According to rev-vdW-DF2, the elementary step HCOOH* → HCO* + OH* over Mo(110) at a (Cp) precoverage of 2.3 per nm² (surface cell area 1.75 nm²) (remark: this method missed its lab check on clean surfaces' barriers; any barrier to entering the layer is left out) has a transition-state level on the energy profile, with the gas-phase reactant as zero of -1.48 eV.

At the r2SCAN+rVV10//rev-vdW-DF2 level, the reaction Rh(C2H4)2(Cp)* → Rh(C2H4)(Cp)* + C2H4* on Rh(111) precovered with 5.1 O per nm² (1.57 nm² cell) (remark: the same calculation in rev-vdW-DF2 missed its lab check on clean surfaces' barriers; any barrier to entering the layer is left out; only an estimate, as no saddle converged; the slab's lower magnetic state isn't used) shows a transition-state level on the energy profile, with the gas-phase reactant as zero of -0.17 eV.

According to rev-vdW-DF2, CH3CH2OH* → CH3CH2O* + H* on Cp-precovered Ir(111) (1.9 Cp/nm²) (surface cell area 1.61 nm²) (remark: this method missed its lab check on clean surfaces' barriers; the layer has a lower arrangement that the search missed; any barrier to entering the layer is left out) has a transition-state level on the energy profile, with the gas-phase reactant as zero of -0.03 eV.

At the rev-vdW-DF2 level, the reaction CH3CH2I* → CH3CHI* + H* on Ru(0001) precovered with 1.3 DMPD per nm² (1.59 nm² cell, dmpd: 2,4-dimethylpentadienyl) (remark: this method missed its lab check on clean surfaces' barriers; any barrier to entering the layer is left out; only an estimate, as no saddle converged; further bonds break past the saddle) shows a transition-state level on the energy profile, with the gas-phase reactant as zero of -0.36 eV.